First-principles data

Within DFT-HSE06, BaScCuTe₂Se [Cmc2₁, no. 36] (remark: doubtful: it includes the strain energy of another functional's geometry) is found to have an energy of mixing from BaScCuTe3 and BaScCuSe3 in the Cmcm structure of 19.20 meV/atom.